{"formula": "amorphous InGaZnO4 of low density (5.24 g/cm³)", "case": "Zn atom (neighbours O at 1.90, 1.95, 2.03 and 2.30 Å; H at 1.76 Å; nearest metal Ga at 2.90 Å; 1.76 Å from the defect) at interstitial H (charge 0; as H on metal; nearest metals Zn at 1.8 Å, In at 2.7 Å, In at 3.0 Å, Zn at 3.4 Å and Zn at 3.5 Å)", "xc": "HSE06 on r²SCAN geometries", "remark": "a learned potential made the glass; this form is never the stable one in HSE06", "s-like net spin within the atom's PAW radius [electrons]": -0.003, "on-site p spin magnetisation within the PAW radius [electrons]": 0.034, "local d spin magnetization in the PAW sphere [electrons]": 0.059}